Calculated properties

Calculations on trigonal BiLa2H2I (space group P-3m1, no. 164) with r2SCAN + SOC yield a spin-orbit split-off energy of 1.31 eV, a valence-band spin splitting of 0.00 meV, a spin-splitting parameter α of the valence band of 0.00 eV Å, a CB spin splitting of 0.00 meV and a conduction-band spin-splitting coefficient α of 0.00 eV Å.
With r2SCAN + SOC, we obtain for TiFeCoAl (space group F-43m) a spin-orbit split-off energy of 0.015 eV, a valence-band spin splitting of 0.00 meV and a CB spin splitting of 0.00 meV.
Calculations on monoclinic ZnSiAsP (space group Cc, no. 9) with r2SCAN + SOC yield a spin-orbit split-off energy of 0.17 eV, a valence-band spin splitting of 0.00 meV, a spin-splitting parameter α of the valence band of 0.20 eV Å and a CB spin splitting of 0.00 meV.
Calculations on LaIrF6 (space group Fm-3m) with r2SCAN + SOC yield a spin-orbit split-off energy of 0.77 eV, a valence-band spin splitting of 0.00 meV, a spin-splitting parameter α of the valence band of 0.00 eV Å, a CB spin splitting of 0.00 meV and a conduction-band spin-splitting coefficient α of 0.00 eV Å.